Calculations on the (001) surface of CH5B9Br5Cs (P4/nmm) (ending in H over C, 4 H, 4 B and 4 B) with r²SCAN+rVV10 yield a cleavage energy of 13.4 meV/Å² and a tensile surface stress averaged over directions of 0.0 N/m.